Computed values

a-SiO2 surface at a coverage of 4.1 OH/nm², band of the antisymmetric deformation of CH3 bonded to Si (4 modes per cell) at the reacting site after the step O-H* + SiMe3(NMe2) → O-SiMe2(NMe2)* + CH4, slab model with a cell area of 1.5 nm²; r²SCAN+rVV10 (remark: not checked against measurements; one small patch, and a learned potential made the glass; noisy force constants; the product may have lower forms); infrared intensity (per cell, field normal to the surface) 9.9 km/mol
fluorinated monoclinic HfO2(-111), with 18.3 F per nm², band of the antisymmetric Hf-F stretch of F bonded to three Hf (mixed with the Hf-F stretch of F bonded to two Hf; 3 modes per cell), 1.3 nm² cell; rev-vdW-DF2 (remark: not checked against measurements); infrared intensity (per cell, field normal to the surface) 4.7 km/mol
clean Si(001)-2×1, band of the torsion of SiH2 bonded to Si (mixed with the rock of SiH2 bonded to Ge and Si; Ge-Si stretch of SiH2 bonded to Ge and Si; the higher in wavenumber of 2 such; one mode per cell) at the reacting site after the step Si2H6(g) → Si2H5* + H* (at the two atoms of one dimer (bare Si and bare Ge)), 2.4 nm² cell; r²SCAN+rVV10 (remark: not checked against measurements; this method's intensities are noisy on Si and Ge, and weak ones by twofold or more; the product may have lower forms); infrared intensity (per cell, field normal to the surface) 0.6 km/mol
hydroxylated rutile SnO2(110), with 4.7 terminal OH and 4.7 bridging OH per nm², band of the bend of OH bonded to two Sn (the higher in wavenumber of 2 such; 6 modes per cell), slab model with a cell area of 1.3 nm²; rev-vdW-DF2 (remark: not checked against measurements); infrared intensity (per cell, field normal to the surface) 6.8 km/mol
α-Al2O3(0001) (hydroxylated, bridging OH: 15.3 nm⁻²), band of the O-H stretch of OH bonded to two Al (the higher in wavenumber of 2 such; 2 modes per cell) at the reacting site before the step O-H* + HfCl4 → O-HfCl3* + HCl, slab model with a cell area of 1.4 nm²; r²SCAN+rVV10 (remark: not checked against measurements); infrared intensity (per cell, field normal to the surface) 25 km/mol
β-Si3N4(0001) with 6.0 NH2/nm² and 6.0 NH/nm², band of the antisymmetric N-H stretch of hydrogen-bonded NH2 bonded to Si (one mode per cell) at the reacting site before the step N-MoCl4* + NH3 → N-MoCl3(NH2)* + HCl (earlier: MoCl5 binds at N-H and loses Cl as HCl; one surface proton had also moved), slab model with a cell area of 1.5 nm²; PBEsol (remark: not checked against measurements); infrared intensity (per cell, field normal to the surface) 39 km/mol